Calculated properties

* α-Al2O3 in R-3c, Co on Al's site, net spin 0 μB at charge 0 and 1 μB at charge -1, in a metastable form at charge -1: HSE06 hybrid DFT (remark: a lower electronic state was found) mass-weighted displacement ΔQ between charge states 0 and -1 1.41 amu^½ Å, largest atomic displacement between the 0 and -1 charge states 0.13 angstrom
* zinc-blende gallium arsenide, gallium-on-arsenic antisite defect next to a missing arsenic atom, net magnetization 1 μB (q = -2), 0 μB (q = -3), metastable geometry for q = -2: DD-r2SCAN (remark: one charge is never the lowest (negative U); the same atoms are lower as another defect) mass-weighted displacement ΔQ between charge states -2 and -3 2.73 amu^½ Å, largest atomic displacement between the -2 and -3 charge states 0.15 angstrom
* C in Fd-3m, Zr on C's site, net spin 1 μB at charge +1 and 0 μB at charge 0: r2SCAN meta-GGA mass-weighted displacement ΔQ between charge states +1 and 0 1.21 amu^½ Å, largest atomic displacement between the +1 and 0 charge states 0.11 angstrom
* 4H-SiC in P63mc, S on C's site next to a vacancy of Si, on the hexagonal site of Si and the quasi-cubic site of C, net spin 1 μB at charge +1 and 2 μB at charge 0: HISS (remark: the spin is unsure; may be a broken-symmetry spin state) mass-weighted displacement ΔQ between charge states +1 and 0 0.93 amu^½ Å, largest atomic displacement between the +1 and 0 charge states 0.12 angstrom
* wurtzite GaN in P63mc, Cd on Ga's site next to Cd on Ga's site, net spin 1 μB at charge -1 and 0 μB at charge -2: HISS (remark: the pair isn't bound at some charges) mass-weighted displacement ΔQ between charge states -1 and -2 1.61 amu^½ Å, largest atomic displacement between the -1 and -2 charge states 0.08 angstrom
* monoclinic IGZO (InGaZnO₄) in No. 10, native oxygen interstitial next to a native oxygen interstitial, ordered-cation model, N↑ − N↓ equivalent to 1 μB at q = -1 and 0 μB at q = -2: r2SCAN meta-GGA (remark: one charge is never the lowest (negative U); the pair isn't bound at some charges) mass-weighted displacement ΔQ between charge states -1 and -2 5.50 amu^½ Å, largest atomic displacement between the -1 and -2 charge states 0.54 angstrom
* m-hafnium oxide, titanium substituting for hafnium next to the hydrogen interstitial, net magnetization 0 μB (q = -1), 1 μB (q = -2), metastable geometry for q = -2: HSE06 hybrid DFT (remark: one charge is never the lowest (negative U); the pair isn't bound at some charges) mass-weighted displacement ΔQ between charge states -1 and -2 2.67 amu^½ Å, largest atomic displacement between the -1 and -2 charge states 0.60 angstrom
* α-quartz silica, carbon substituting for oxygen next to fluorine substituting for oxygen, total magnetic moment 0 μB for q = +3 and 1 μB for q = +2: HSE06 hybrid DFT (remark: one charge is never the lowest (negative U); the pair isn't bound at some charges; an unsure charge correction) mass-weighted displacement ΔQ between charge states +3 and +2 1.96 amu^½ Å, largest atomic displacement between the +3 and +2 charge states 0.17 angstrom
* silicon-I, carbon substitutional next to a carbon substitutional, total magnetic moment 0 μB for q = 0 and 1 μB for q = -1: DD-r2SCAN (remark: the spin is unsure; may be a broken-symmetry spin state; the pair isn't bound at some charges) mass-weighted displacement ΔQ between charge states 0 and -1 0.79 amu^½ Å, largest atomic displacement between the 0 and -1 charge states 0.09 angstrom